Simulation summary

According to DFT-r2SCAN, a Si dangling bond (backed by two Si and one Ge) with added NH2 near the interface of HfO2/SiO2 on Si0.75Ge0.25(001) strained to Si (0.5 Å from interface 1 into the Si$_{0.75}$Ge$_{0.25}$, whose upper (001) face abuts SiO$_{2}$) (remark: one site in one model; the site was built around H, so may be tight; a lower structure may be missing; its depth differs with its charge; not checked against measurements) has a passivation reaction energy (negative if exothermic) exchanging atoms with N2 molecules and H2 molecules (Fermi level at mid-gap of Si0.75Ge0.25) of -2.39 eV and a passivation reaction energy (negative if exothermic) from NH3, releasing 1/2 H2 (Fermi level at mid-gap of Si0.75Ge0.25) of -1.40 eV. According to DFT-HSE06, a Ga dangling bond (backed by two As and one O) with added NH2 near the interface of Al2O3 on Ga-terminated GaAs(001) (0.7 Å into the GaAs from interface 1, its upper cation-terminated (001) face against Al$_{2}$O$_{3}$) (remark: one site in one model; the site was built around H, so may be tight; a lower structure may be missing; the passivant also bonds to other atoms; not checked against measurements) has a passivation reaction energy (negative if exothermic) exchanging atoms with N2 molecules and H2 molecules (Fermi level at mid-gap of GaAs) of -1.79 eV and a passivation reaction energy (negative if exothermic) from NH3, releasing 1/2 H2 (Fermi level at mid-gap of GaAs) of -0.68 eV. At the DFT-HSE06 level, an O vacancy with added NH near the interface of SiO2 on Si(001) (model 2) (within non-crystalline SiO$_{2}$, 0.2 Å from interface no. 1) (remark: one site in one model; not checked against measurements) shows a passivation reaction energy (negative if exothermic) exchanging atoms with N2 molecules and H2 molecules (Fermi level at mid-gap of Si) of -2.84 eV and a passivation reaction energy (negative if exothermic) from NH3, releasing H2 (Fermi level at mid-gap of Si) of -1.73 eV.